Computed values

ordered Sb₂S₀.₅Se₀.₅Te₂ (space group Cm) | r²SCAN+D3(BJ) | reciprocal of the direction-averaged inverse hole effective mass: 0.269 m_e